[harmonic transition-state theory on r2SCAN+rVV10//rev-vdW-DF2] Rh(acac)3* ⟶ Rh(CH₃C(O)CHC(CH₂)O)(acac)2* + H* over Rh(211) at a precoverage of 5.6 O nm⁻², 1.78 nm² cell, acac: acetylacetonate (remark: the same calculation in rev-vdW-DF2 missed its lab check on clean surfaces' barriers; any barrier to entering the layer is left out; the slab's lower magnetic state isn't used; may be too fast, as any rise to the separated fragments isn't counted): log10 of the reactive uptake coefficient at 300 °C, excluding site blocking by the layer = 0.0
[harmonic transition-state theory on RPBE//rev-vdW-DF2] reaction Ti(N(CH3)2)2Cl2* → Ti(N(CH3)2)Cl2* + N(CH3)2* on Al-terminated Al3Ti(110) precovered with 2.9 CH3CH(CH2)CH3 per nm², surface cell area 1.4 nm² (remark: the layer rearranges into a higher form than its reference, and a lower one may exist; the search may have missed a lower arrangement of the layer; may be too fast, as any rise to the separated fragments isn't counted): log10 of the reactive uptake coefficient at 300 °C, excluding site blocking by the layer = -36.5
[harmonic transition-state theory on optB88-vdW//rev-vdW-DF2] reaction Ru(acac)2(CO)2* → Ru(acac)2(CO)* + CO* on Ru(10-15) precovered with 1.2 acac per nm², 1.69 nm² cell, acac: acetylacetonate (remark: the same calculation in rev-vdW-DF2 missed its lab check on clean surfaces' barriers; any barrier to entering the layer is left out; may be too fast, as any rise to the separated fragments isn't counted): log10 of the reactive uptake coefficient at 300 °C, excluding site blocking by the layer = 0.0
[harmonic transition-state theory on rev-vdW-DF2] formation of CH₂OH* and H* from CH₃OH* on the Ir(111) slab with EtCp preadsorbed at a surface density of 1.9 nm⁻², surface cell area 1.61 nm² (remark: this method missed its lab check on clean surfaces' barriers; any barrier to entering the layer is left out): log10 of the reactive uptake coefficient at 300 °C, excluding site blocking by the layer = -4.2
[harmonic transition-state theory on RPBE//rev-vdW-DF2] Ti(CH₃)Cl₃(ads) → Ti(CH₂)Cl₃(ads) + H(ads) on TiSi₂(111) (C54 phase, Si termination, Si precoverage 8.8 nm⁻²), surface cell area 1.36 nm² (remark: only an estimate, as no saddle converged; may be too fast, as any rise to the separated fragments isn't counted): log10 of the reactive sticking coefficient at 300 °C = -17.5
[harmonic transition-state theory on rev-vdW-DF2] Cl loss from SiH₂Cl₂* to give SiH₂Cl* and Cl* on the Si-terminated (112) facet of tetragonal-phase WSi₂ already carrying 18.5 W adatoms per nm², surface cell area 1.24 nm² (remark: this method missed its lab check on clean surfaces' barriers; the layer is metastable; only an estimate, as no saddle converged; further bonds break past the saddle): log10 of the reactive sticking coefficient at 300 °C = 0.0
[harmonic transition-state theory on RPBE//rev-vdW-DF2] elementary step RuH₂(PF₃)₄* → RuH(PF₃)₄* + H* on RuAl(100) (Al termination) with CH₃ pre-adsorbed at 2.5 per nm², surface cell area 1.61 nm² (remark: any barrier to entering the layer is left out; only an estimate, as no saddle converged; may be too fast, as any rise to the separated fragments isn't counted): log10 of the reactive uptake coefficient at 300 °C, excluding site blocking by the layer = -13.6
[harmonic transition-state theory on rev-vdW-DF2] the reaction AlI3* → AlI2* + I* on Al-terminated γ-TiAl(110) precovered with 8.8 Cl per nm², 1.37 nm² cell (remark: this method missed its lab check on clean surfaces' barriers; the layer has a lower arrangement that the search missed; the surface itself rearranges; the layer rearranges into a higher form than its reference, and a lower one may exist; the search may have missed a lower arrangement of the layer; may include a further rebuilding of the surface; the layer is metastable; any barrier to entering the layer is left out; may be too fast, as any rise to the separated fragments isn't counted): log10 of the reactive uptake coefficient at 300 °C, excluding site blocking by the layer = 0.0
[harmonic transition-state theory on RPBE//rev-vdW-DF2] Al(C₂H₅)₃* → Al(C₂H₅)₂* + C₂H₅* on the Al/Co-terminated CoAl(110) surface with 14.3 preadsorbed Al atoms/nm², surface cell area 0.91 nm² (remark: the saddle has no imaginary mode on a rigid slab; may be too fast, as any rise to the separated fragments isn't counted): log10 of the reactive sticking coefficient at 300 °C = -1.2
[harmonic transition-state theory on r2SCAN+rVV10//rev-vdW-DF2] reaction Co(acac)3* → Co(CH3C(O)CHC(CH2)O)(acac)2* + H* on Si-terminated CoSi2(111) precovered with 5.4 Cl per nm², 1.49 nm² cell, acac: acetylacetonate (remark: the same calculation in rev-vdW-DF2 missed its lab check on clean surfaces' barriers; any barrier to entering the layer is left out; may be too fast, as any rise to the separated fragments isn't counted): log10 of the reactive uptake coefficient at 300 °C, excluding site blocking by the layer = -6.4
[harmonic transition-state theory on rev-vdW-DF2] reaction Al(CH3CH(CH2)CH3)3* → Al(CH3CH(CH2)CH3)2* + CH3CH(CH2)CH3* on Al/Sc-terminated Al3Sc(111) precovered with 2.5 (Cp) per nm², surface cell area 2.03 nm² (remark: this method missed its lab check on clean surfaces' barriers; the surface itself rearranges; any barrier to entering the layer is left out; may be too fast, as any rise to the separated fragments isn't counted): log10 of the reactive uptake coefficient at 300 °C, excluding site blocking by the layer = -6.4
[harmonic transition-state theory on RPBE//rev-vdW-DF2] H loss from SiH₂I₂* to give SiHI₂* and H* on the Si-terminated (112) facet of tetragonal-phase MoSi₂ already carrying 14.5 F adatoms per nm², surface cell area 1.24 nm² (remark: the layer has a lower arrangement that the search missed; the surface itself rearranges; the layer rearranges into a higher form than its reference, and a lower one may exist; may include a further rebuilding of the surface): log10 of the reactive uptake coefficient at 300 °C, excluding site blocking by the layer = -25.1
[harmonic transition-state theory on r2SCAN+rVV10//rev-vdW-DF2] elementary step CH₃OH* → CH₃* + OH* on Mo(110) at an O precoverage of 8.0 nm⁻², surface cell area 1.12 nm² (remark: the same calculation in rev-vdW-DF2 missed its lab check on clean surfaces' barriers; any barrier to entering the layer is left out): log10 of the reactive uptake coefficient at 300 °C, excluding site blocking by the layer = -2.9
[harmonic transition-state theory on r2SCAN+rVV10//rev-vdW-DF2] SiH₄* → SiH₃* + H* on Cl-precovered, Si-terminated TaSi₂(10-12) (9.2 Cl/nm²), surface cell area 1.53 nm² (remark: the same calculation in rev-vdW-DF2 missed its lab check on clean surfaces' barriers; the layer has a lower arrangement that the search missed; the surface itself rearranges; the layer rearranges into a higher form than its reference, and a lower one may exist; may include a further rebuilding of the surface; the layer is metastable): log10 of the reactive uptake coefficient at 300 °C, excluding site blocking by the layer = -10.1
[harmonic transition-state theory on r2SCAN+rVV10//rev-vdW-DF2] elementary step SiH₂Cl₂* → SiH₂Cl* + Cl* on NiSi₂(111) (Si termination) with CO pre-adsorbed at 7.8 per nm², surface cell area 1.15 nm² (remark: the same calculation in rev-vdW-DF2 missed its lab check on clean surfaces' barriers; the layer has a lower arrangement that the search missed; counts from the reactant's rearranged layer; the top may be too high, as its layer is in a higher form than the reactant's; the layer is metastable): log10 of the reactive uptake coefficient at 300 °C, excluding site blocking by the layer = -5.1
[harmonic transition-state theory on optB88-vdW//rev-vdW-DF2] transfer of one hydrogen atom from Si₃H₈* to the surface, leaving SiH₃SiHSiH₃*, on CoSi(100) (Co/Si-terminated, 3.4 preadsorbed CO/nm²), surface cell area 1.17 nm² (remark: the same calculation in rev-vdW-DF2 missed its lab check on clean surfaces' barriers; the barrier may be too low, as DFT didn't follow the whole path): log10 of the reactive uptake coefficient at 300 °C, excluding site blocking by the layer = 0.0
[harmonic transition-state theory on RPBE//rev-vdW-DF2] the reaction Ni(tmeda)Cl2* → NiCl2* + tmeda* on Ni/Si-terminated NiSi(111) precovered with 3.9 I per nm², 1.54 nm² cell, tmeda: tetramethylethylenediamine (remark: the path may rise further; any barrier to entering the layer is left out; only an estimate, as no saddle converged; may be too fast, as any rise to the separated fragments isn't counted; may be bound too weakly, as this method favours another spin): log10 of the reactive uptake coefficient at 300 °C, excluding site blocking by the layer = -16.3
[harmonic transition-state theory on rev-vdW-DF2] the reaction RhCl3* → RhCl2* + Cl* on Al/Rh-terminated RhAl(110) precovered with 5.9 Cl per nm², 1.01 nm² cell (remark: this method missed its lab check on clean surfaces' barriers; the saddle has no imaginary mode on a rigid slab; any barrier to entering the layer is left out; may be too fast, as any rise to the separated fragments isn't counted): log10 of the reactive uptake coefficient at 300 °C, excluding site blocking by the layer = 0.0
[harmonic transition-state theory on r2SCAN+rVV10//rev-vdW-DF2] reaction SiH₃Cl* → SiH₂Cl* + H* on Si-terminated IrSi(011) (axes b < a < c) precovered with 8.9 Cl per nm², surface cell area 1.57 nm² (remark: the same calculation in rev-vdW-DF2 missed its lab check on clean surfaces' barriers; the saddle has no imaginary mode on a rigid slab; any barrier to entering the layer is left out; DFT didn't follow the whole path): log10 of the reactive uptake coefficient at 300 °C, excluding site blocking by the layer = -7.2
[harmonic transition-state theory on r2SCAN+rVV10//rev-vdW-DF2] SiH₃N(CH₃)₂(ads) → N(CH₃)₂(ads) + SiH₃(ads) on the Si-terminated (10-12) surface of NbSi₂ at a CH₃O precoverage of 3.9 nm⁻², surface cell area 1.53 nm² (remark: the same calculation in rev-vdW-DF2 missed its lab check on clean surfaces' barriers; only an estimate, as no saddle converged; may be too fast, as any rise to the separated fragments isn't counted; further bonds break past the saddle): log10 of the reactive uptake coefficient at 300 °C, excluding site blocking by the layer = 0.0
[harmonic transition-state theory on rev-vdW-DF2] reaction Cu(P(CH3)3)(Cp)* → Cu(cyclo[CCHCHCHCH])(P(CH3)3)* + H* on Al-terminated θ-CuAl2(001) precovered with 21.9 Cu per nm², surface cell area 1.83 nm² (remark: this method missed its lab check on clean surfaces' barriers; the layer has a lower arrangement that the search missed; the surface itself rearranges; the layer is metastable; may be too fast, as any rise to the separated fragments isn't counted): log10 of the reactive sticking coefficient at 300 °C = 0.0
[harmonic transition-state theory on r2SCAN+rVV10//rev-vdW-DF2] reaction Si₃H₈* → SiH₃SiH₂SiH₂* + H* on Si-terminated PtSi(011) (axes b < a < c) precovered with 5.1 F per nm², surface cell area 1.58 nm² (remark: the same calculation in rev-vdW-DF2 missed its lab check on clean surfaces' barriers; any barrier to entering the layer is left out): log10 of the reactive uptake coefficient at 300 °C, excluding site blocking by the layer = -3.8
[harmonic transition-state theory on RPBE//rev-vdW-DF2] reaction AlH3(N(CH3)3)* → AlH3* + N(CH3)3* on Al/Ir-terminated IrAl(110) precovered with 3.9 Al per nm², surface cell area 1.02 nm² (remark: the barrier may be far too high, as the path may not begin at the reactant's lowest pose; only an estimate, as no saddle converged; may be too fast, as any rise to the separated fragments isn't counted): log10 of the reactive sticking coefficient at 300 °C = 0.0
[harmonic transition-state theory on RPBE//rev-vdW-DF2] SiH₃CH₃* → SiH₂CH₃* + H* on the Ni-terminated (100) surface of δ-Ni₂Si (b < a < c setting) with 7.6 CH₃/nm² preadsorbed, surface cell area 1.05 nm² (remark: the layer rearranges into a higher form than its reference, and a lower one may exist; the search may have missed a lower arrangement of the layer; getting through the layer probably has a higher barrier): log10 of the reactive uptake coefficient at 300 °C, excluding site blocking by the layer = -19.6